DFT-LDA gives the (10-11) facet of MgHfO3 [R-3, no. 148] (13.1 Å thick layer) a CBM depth below vacuum of 2.96 eV.
r2SCAN meta-GGA gives the (0001) facet of CaHfO3 [R-3, no. 148] (10.1 Å thick layer) a CBM depth below vacuum of 0.42 eV.
DFT-LDA gives the (100) facet of RbKCaH4 [I4mm, no. 107] (8.8 Å thick layer) a CBM depth below vacuum of 1.14 eV.
r2SCAN meta-GGA predicts that the (001) facet of NaHF2 [Pnnm, no. 58] (6.9 Å thick layer) has a CBM depth below vacuum of 1.02 eV.
HSEsol predicts that the (100) facet of Li2ZrO3 [Cmmm, no. 65] (4.2 Å thick layer) has a CBM depth below vacuum of 1.13 eV.
EV93 gives a Ge_{Sb} center (5-fold site) in a sheet of InSb2S4F (1/8 substitution) (remark: doubtful) a CBM depth below vacuum of 4.50 eV.
TASK predicts that the (100) facet of TlSbF6 [C2/m, no. 12] (11.4 Å thick layer) has a CBM depth below vacuum of 3.38 eV.
rMGGAC predicts that a freestanding sheet of hexagonal BN (3 layers thick) has a CBM depth below vacuum of 0.81 eV. Experimentally, BN (cubic, F-43m) has an electron affinity of -0.3 eV.
HSE06 hybrid DFT predicts that the (100) facet of CaY2As2 [P4/mbm, no. 127] (7.8 Å thick layer) (remark: doubtful: this k-mesh is coarse for a metal) has a CBM depth below vacuum of 3.21 eV.
HSEsol gives the (11-20) facet of RbNaHgF6 [P312, no. 149] (8.8 Å thick layer) a CBM depth below vacuum of 7.99 eV.
DFT-LDA gives a freestanding sheet of TaGaOCl4 [C2, no. 5] (3 layers thick) a CBM depth below vacuum of 5.41 eV.
HSE06 hybrid DFT predicts that the (010) facet of BaN3Cl [P21/m, no. 11] (8.9 Å thick layer) has a CBM depth below vacuum of 1.07 eV.
r2SCAN meta-GGA gives the (11-20) facet of RbKCd2As2 [P-3m1, no. 164] (4.5 Å thick layer) a CBM depth below vacuum of 1.30 eV.
r2SCAN meta-GGA gives the (100) facet of stannite Cu2HgGeTe4 [I-42m, no. 121] (9.2 Å thick layer) a CBM depth below vacuum of 4.81 eV.
HSE06+D3(BJ) gives a freestanding sheet of Nb3TeI7 [P3m1, no. 156] (1 layer thick) (remark: doubtful) a CBM depth below vacuum of 3.84 eV.
r²SCAN+D3(BJ)-ATM predicts that the (010) facet of ZnSiO3 [Pnc2, no. 30] (14.4 Å thick layer) has a CBM depth below vacuum of 3.48 eV.
HSE06 hybrid DFT gives the (111) facet of Li2PtH6 [Fm-3m, no. 225] (7.6 Å thick layer) a CBM depth below vacuum of 2.43 eV.
r2SCAN meta-GGA predicts that the (001) facet of scheelite GdVO4 (5.6 Å thick layer) has a CBM depth below vacuum of 3.94 eV.
DFT (PBEsol) predicts that the (010) surface of ScBi3Se6 [P21/m] (4.0 Å film) has a CBM depth below vacuum of 4.23 eV.
BLYP gives the (010) facet of Cd4HgS3Te2 [Cm, no. 8] (8.6 Å thick layer) a CBM depth below vacuum of 3.60 eV.
HSE06 hybrid DFT predicts that a (100) film of KGeF3 (about 14 Å thick (on the ordered crystal's own axes), with Cs for the outermost K) has a CBM depth below vacuum of 0.65 eV.
DFT (PBEsol) predicts that the (110) facet of CuSnBiTe3 [P21/m, no. 11] (7.7 Å thick layer) has a CBM depth below vacuum of 4.00 eV.
WC gives the (100) facet of Na2CrO4 [I-42m, no. 121] (5.5 Å thick layer) a CBM depth below vacuum of 2.88 eV.
DFT (PBEsol) gives a (100) film of SrS3 (about 13 Å thick, with O for the outermost S) (remark: doubtful: the cells may differ in a second way, such as a distortion that only some of them made, so their differences needn't come from the stated change) a CBM depth below vacuum of 2.97 eV.
HSE06+D3 predicts that a sheet of Zr2TiSn2Se10 [C2/m] (2 layers) has a CBM depth below vacuum of 5.31 eV.
r²SCAN+D3(BJ) predicts that a freestanding sheet of BiSbSe2Te [P21/m, no. 11] (2 layers thick) has a CBM depth below vacuum of 4.69 eV.
vdW-DF-cx gives the (110) facet of ZnV2O6 [Amm2, no. 38] (5.6 Å thick layer) a CBM depth below vacuum of 5.73 eV.
DFT (PBEsol) gives the (11-20) facet of YZnAsO [R-3m, no. 166] (5.9 Å thick layer) a CBM depth below vacuum of 3.18 eV.
HSE06+D3 gives a freestanding sheet of InSb5Te9 [Cm, no. 8] (2 layers thick) (remark: doubtful) a CBM depth below vacuum of 4.56 eV.
SCAN+rVV10 gives the (100) facet of K3H2F [Immm, no. 71] (9.7 Å thick layer) a CBM depth below vacuum of 0.52 eV.
HSE06 hybrid DFT gives the (11-20) surface of KInO2 [P63/mmc] (6.6 Å film) a CBM depth below vacuum of 1.73 eV.
DFT (PBEsol) gives the (110) facet of KSrBr3 [Cmcm, no. 63] (12.6 Å thick layer) a CBM depth below vacuum of 2.48 eV.